Simulation summary

* ZrAg4 [Immm], (001) surface, 7.3 Å film: vdW-DF-cx E_vac − EF 3.34 eV
* InCrO2(11-20) surface [R-3m, No. 166], 7.5 Å thin film: DFT (r2SCAN) mean nearest-neighbour distance 2.007 Å, geometric slab thickness excluding atomic radii 5.992 Å, shortest interatomic distance 1.879 Å
* In3Ga2P2Sb3 [C2, No. 5], Zn substituting for Ga, substituted fraction x = 1/6: DFT (LDA) (remark: doubtful: it includes the strain energy of another functional's geometry) substitutional energy 0.62 eV
* Li7Mn5O12 [P2/m], Ru substituting for Mn (site 1 of 3), 1 in 10: DFT (PBEsol) substitutional energy 2.24 eV
* Ca6Pd2Ge(10-10) surface [P-62m, No. 189], 13.4 Å thin film: r²SCAN+SOC (remark: doubtful: it includes the strain energy of another functional's geometry) surface energy γ 0.58 J/m²
* Al4Zr2TiO12 [R-3, No. 148]: rigid-ion Morse (force field) volume 10.0 A^3/atom
* TiSi [Cmcm, No. 63]: hybrid DFT (HSE06) mean density of states in a window of roughly ±0.4 eV centred on EF 0.325 states/eV per atom
* NbTe5 [Cmcm], Ta substituting for Nb, 1 in 6: optB88-vdW (remark: doubtful: it includes the strain energy of another functional's geometry) substitutional energy 0.34 eV
* BaCaZn [I4mm, No. 107]: r²SCAN+SOC theoretical bandgap energy 0.00 eV
* YTi2Al4 [I4/mmm, No. 139]: DFT (PBEsol) incompressibility 100 GPa
* TaZn8(100) surface [I4/mmm, No. 139], 8.2 Å thin film: DFT (r2SCAN) mean density of states in a window of roughly ±0.2 eV centred on EF 0.429 states/eV per atom
* NaBaGaF6 [P312, No. 149], neutral interstitial O, 27-atom host supercell: hybrid DFT (HSE06) theoretical widest DOS gap near the Fermi level EF 6.593 eV, theoretical HOMO-LUMO gap 6.593 eV
* CdAt2 [R-3m, No. 166], freestanding sheet, 2 monolayers: HSE06+D3 CBM effective mass 0.18 m_0
* Pt3Al [Pm-3m, No. 221]: N12-SX mean density of states in a window of roughly ±0.4 eV centred on EF 0.405 states/eV per atom
* Ni3Si [Pm-3m, No. 221], Cr substituting for Ni, substituted fraction x = 1/24: DFT (PBEsol) mean density of states in a window of roughly ±0.4 eV centred on EF 0.623 states/eV per atom, near-EF spin polarization -1.46 %, cell spin magnetic moment 4.205 μB, largest on-site spin moment 2.233 μB
* Sc4CoPd2Zn [R-3m, No. 166], neutral interstitial O, 32-atom host supercell: BEEF-vdW mean density of states in a window of roughly ±0.4 eV centred on EF 0.692 states/eV per atom